DFT results

| Formula | Symmetry | System | Method | Remark | Result |
|---|---|---|---|---|---|
| PbS | Cmcm | - | mBEEF | - | median optical excitation energy 3.566 eV |
| ZnSiSbP | I2_12_12_1 | - | DFT-PBEsol | - | me* 0.14 m₀ |
| C10H22 | P-1 | at 2 GPa | mBJ | doubtful | hole effective mass mh* harmonically averaged over directions 4.088 m₀ |
| TaPtSe4 | P2/m | at 2 GPa | r²SCAN+D3(BJ) | - | average volume per atom 21.6 A^3/atom |
| Ca3LaSe4 | Cmmm | -2.25% uniaxial strain along [010], other dimensions held | DFT-PBEsol | - | calculated band gap 0.00 eV |
| Fe5CoZn2 | Pbam | - | DFT (r2SCAN) | - | crystal density 8.139 g cm⁻³; average nearest-neighbour interatomic distance 2.539 Å; cell parameter a 5.108 Å; b 10.22 Å; c-axis lattice parameter 3.666 Å; ⟨d⟩ from the Zn site to its 12 NNs 2.567 Å |
| Co5GaC2 | Immm | - | PBEsol+DMFT | - | largest paramagnetic-state d-shell local moment at long times 0.485 μ_B; largest instantaneous d-shell magnetic moment 1.522 μ_B; quasi-particle mass in units of the bare band mass 1.544 |
| BaCdBiBr | P4/nmm | - | DFT-PBEsol | - | softest optical mode frequency at q = 0 (negative if unstable) 27.01 cm⁻¹ |
| BaRuGeO6 | P312 | - | TASK | - | density of electronic states g(E) within roughly 0.2 eV on either side of the Fermi level 0.408 states/eV per atom; spin polarization ratio near the Fermi energy 99.99 %; maximum local spin moment 1.505 μ_B |
| C5H5ClIAs | P2_1/m | - | HSE06+D3(BJ) | - | calculated band gap 3.27 eV |
| Be4Mg2SeTe5 | Cm | at 1 GPa | hybrid DFT (HSE06) | - | calculated band gap 2.90 eV |
| CaCrH6 | R-3 | - | r²SCAN+rVV10 | - | net magnetization 0.32 μB per atom |
| MgLi2SiSe4 | I-42m | - | DFT-PBEsol | - | me* 0.23 m₀ |
| Li5NI2 | Immm | on the lattice of Li5NBr2 | TASK | - | hole effective mass mh* harmonically averaged over directions 1.928 m₀ |
| Nb2Cu | P6_3/mmc | at 10 GPa | DFT (r2SCAN) | - | ΔV/V -4.936 % |
| GaAl2Sb3 | P3m1 | P3m1 order with 17% unlike pairs | r²SCANh | - | calculated direct band gap 1.211 eV |
| Hg3Zn3Se4Te2 | Cm | - | DFT-PBEsol | - | average volume per atom 27.4 A^3/atom |
| C3HClTe3 | P2_1/c | - | r²SCAN+D3(BJ) | - | cell parameter a 4.383 Å; b 11.28 Å; c-axis lattice parameter 14.94 Å; crystal density 4.112 g cm⁻³; average nearest-neighbour interatomic distance 1.680 Å; lattice parameter β (conventional cell) 95.35 deg |
| EuNiSn3 | I4mm | - | PET-OMat-S (machine-learned potential) | - | heat of formation -0.46 eV atom⁻¹ |
| Fe3B2 | P4/mbm | at 3 GPa | DFT (LDA) | - | net magnetization 0.96 μB per atom |
| Mg2BeZn2Te5 | I-4m2 | -1.6% uniaxial strain along [110] | DFT (r2SCAN) | - | average volume per atom 29.1 A^3/atom |
| MgSc2GeN4 | I-42m | -1.5% uniaxial strain along [100], other dimensions held | DFT (LDA) | - | calculated band gap 2.76 eV |
| RhSnTe | P2_1/c | - | SevenNet-l3i5 (machine-learned potential) | - | average volume per atom 23.2 A^3/atom |
| SnSi3Se8 | C2 | - | DFT (r2SCAN) | - | heat of formation -0.48 eV atom⁻¹ |